Simulation summary

## FeGa6Ge2 [P-62m]
optPBE-vdW results
average DOS within approximately ±0.2 eV of the Fermi level: 0.453 states/eV per atom

## Sc2ZrPd [P4/mmm]
MS0 results
average DOS within approximately ±0.2 eV of the Fermi level: 1.038 states/eV per atom
mean magnitude of the group velocity on the Fermi surface: 3.119 10⁵ m/s

## Pt6ZnSb [P4/mmm], -1.2% biaxial strain in the (001) plane
r²SCAN results
average DOS within approximately ±0.2 eV of the Fermi level: 0.502 states/eV per atom
strain energy: 3.840 meV/atom
average in-plane stress (tensile positive): -3.394 GPa

## trigonal BaSnCu2P2 [P-3m1, trigonal]
rSCAN results
average DOS within approximately ±0.2 eV of the Fermi level: 0.249 states/eV per atom

## monoclinic Rh3MnAs4 [Pm, monoclinic]
MS-PBEl results
average DOS within approximately ±0.2 eV of the Fermi level: 0.451 states/eV per atom
electron spin polarization in an energy window around E_F: -10.03 %
largest local spin magnetic moment μ_spin: 2.453 Bohr magnetons

## tetragonal Ti4TaC5 [I4/m, tetragonal]
HSE06 results
average DOS within approximately ±0.2 eV of the Fermi level: 0.153 states/eV per atom

## Mn2NiGaN [P4/mmm]
rSCAN results
average DOS within approximately ±0.2 eV of the Fermi level: 0.569 states/eV per atom
electron spin polarization in an energy window around E_F: 10.51 %
largest local spin magnetic moment μ_spin: 2.381 Bohr magnetons

## rhombohedral SnSb3 [R-3m, rhombohedral], under uniaxial strain of -2% in the [11-20] direction
TASK results
average DOS within approximately ±0.2 eV of the Fermi level: 0.258 states/eV per atom

## Sr3Zn [P4/mmm], +3% biaxial strain in the (001) plane, other dimensions held
AM05 results
average DOS within approximately ±0.2 eV of the Fermi level: 1.032 states/eV per atom
mean magnitude of the group velocity on the Fermi surface: 3.231 10⁵ m/s

## PtAuBi2 [P-3m1]
r²SCAN results
average DOS within approximately ±0.2 eV of the Fermi level: 0.425 states/eV per atom
mean magnitude of the group velocity on the Fermi surface: 6.771 10⁵ m/s

## orthorhombic TiMoGe2Si2 [F222, orthorhombic]
HSE06 results
average DOS within approximately ±0.2 eV of the Fermi level: 0.212 states/eV per atom
polycrystalline shear modulus in the Voigt-Reuss-Hill approximation: 120.4 GPa
E_VRH: 290.3 GPa
isotropic Poisson ratio (VRH): 0.205
polycrystalline longitudinal elastic wave velocity v_l: 7.000 km/s
v_t (polycrystal): 4.261 km/s

## orthorhombic RuAl2 [Cmcm, orthorhombic]
r2SCAN+SOC results
average DOS within approximately ±0.2 eV of the Fermi level: 0.326 states/eV per atom
energy relative to the Fddd phase: 84.66 meV/atom

## tetragonal MnFe4Co4Ni [P4mm, tetragonal]
r²SCAN results
average DOS within approximately ±0.2 eV of the Fermi level: 0.841 states/eV per atom
electron spin polarization in an energy window around E_F: -57.70 %
largest local spin magnetic moment μ_spin: 3.099 Bohr magnetons

## MoB [I41/amd], -4.5% uniaxial strain along [001], other dimensions held
LDA results
average DOS within approximately ±0.2 eV of the Fermi level: 0.316 states/eV per atom

## tetragonal ScTiMn2 [P4/mmm, tetragonal]
r2SCAN-L results
remark: doubtful
average DOS within approximately ±0.2 eV of the Fermi level: 1.015 states/eV per atom
mean magnitude of the group velocity on the Fermi surface: 2.839 10⁵ m/s
electron spin polarization in an energy window around E_F: -74.03 %
largest local spin magnetic moment μ_spin: 1.813 Bohr magnetons

## GdCr2Ge2 [I4/mmm], on the lattice of NpCr2Ge2
PBEsol results
average DOS within approximately ±0.2 eV of the Fermi level: 0.520 states/eV per atom
electron spin polarization in an energy window around E_F: -8.41 %
largest local spin magnetic moment μ_spin: 6.971 Bohr magnetons